Simulation summary

MoCoNiCu (I-4m2), (100) surface, 7.2 Å film by PET-OMAD-S (machine-learned potential) -> surface energy 2.60 J/m2
MoTaS4 (P-6m2), neutral sulfur monovacancy (V_S) (next to 3 Ta), periodic cell with 24 atoms by rev-vdW-DF2 -> mean outward shift of the defect site's first shell of neighbours 0.151 Å, largest shift of a host atom 0.322 Å
Si2GeN4 (P2_1/m) by HSE06 hybrid DFT -> computed smallest direct gap 5.402 eV
Sc4Fe3CoRh4 (P2/m) by DFT (PBE) -> density 7.338 g/cm³, mean distance to the nearest neighbour 2.600 Å, lattice constant a 4.816 Å, lattice constant b 5.373 Å, lattice constant c 7.154 Å, β of the conventional cell 90.83 °
W2Mo2S7Se (Pm) by PBE+D3(BJ) -> lattice constant a 6.345 Å, lattice constant b 3.171 Å, lattice constant c 10.98 Å, density 6.773 g/cm³, mean distance to the nearest neighbour 2.412 Å, β of the conventional cell 106.7 °
AlGa2P3 (Cmc21), (100) surface, 5.8 Å film by PBE0@PBE -> computed smallest direct gap 2.937 eV
Mg4SnSi3N8 (P3m1) by r2SCAN meta-GGA -> energy of mixing from MgSiN2 and MgSnN2 in the P3m1 structure -3.755 meV/atom
Ti2CN (P4/mmm), tin atom occupying a titanium lattice site (Sn_Ti) (next to 4 C and 2 N), substituted fraction x = 1/16 by DFT (PBE) -> substitution energy 6.63 eV
Ru4Ge3Si (R3), neutral Ru vacancy (next to 6 Ge, 6 Ru and 1 Si), 32-atom cell by DFT (PBEsol) -> mean outward shift of the defect site's first shell of neighbours -0.066 Å, largest shift of a host atom 0.199 Å
Fe3Sn, (0001)-oriented film, approximately 8 Å thick by r2SCAN meta-GGA -> work function 4.57 eV
FeCoB (Ima2) by PET-OMat-S (machine-learned potential) -> bulk modulus 243 GPa
Ti3CN2 (P-3m1) by r2SCAN meta-GGA -> density of states within about 0.4 eV of the Fermi level 0.356 states/eV per atom
TiNbC2 (R-3m), (11-20) surface, 7.7 Å film by DFT (PBEsol) -> mean distance to the nearest neighbour 2.107 Å, distance between the film's outermost nuclei 6.151 Å, shortest distance between two atoms 2.026 Å
NaCl-type AlAs by r2SCAN meta-GGA -> formation energy -0.27 eV/atom; vs lab value: AlAs (F-43m): formation enthalpy -27.8 kcal/mol (298 K)
Zn2PBr (P3m1) by PET-OMat-S+D3(BJ) (machine-learned potential) -> volume 23.4 Å³/atom
GeSb2Se4 (R3m) by rev-vdW-DF2 -> computed band gap 0.26 eV